DFT results

amorphous SiO₂ with 4.1 OH/nm², loss peak (mostly the O-H stretch of hydrogen-bonded OH bonded to Si; the higher in wavenumber of 2 such) in the infrared difference spectrum (after less before, reacting groups only, field normal to the surface, 20 cm-1 line width) of the step O-H* + O-Hf(OH)3* → (O)2Hf(OH)2* + H2O (earlier: HfCl4 binds at O-H and loses Cl as HCl, then H2O replaces the grafted group's Cl with OH, releasing HCl (three times)), A_cell = 1.5 nm² by r2SCAN+rVV10 (remark: such values missed their lab check in r2SCAN+rVV10; one small patch, and a learned potential made the glass; the product may have lower forms) → harmonic frequency 3551 cm⁻¹